Simulation summary

SnHf3O8 (space group Immm) was studied in PBE, where its formation energy per atom equals -2.96 eV atom⁻¹. Ti2BC (space group P21/m) was studied in PBE (remark: doubtful: it includes the strain energy of another functional's geometry), where its formation energy per atom equals -0.78 eV atom⁻¹. Al2SbBi (space group I-42d) was studied in PBEsol+D3(BJ) (remark: doubtful: it includes the strain energy of another functional's geometry), where its formation energy per atom equals 0.10 eV atom⁻¹. Within r²SCAN+rVV10, WVS4 (space group P-6m2) is found to have a formation energy per atom of -1.06 eV atom⁻¹.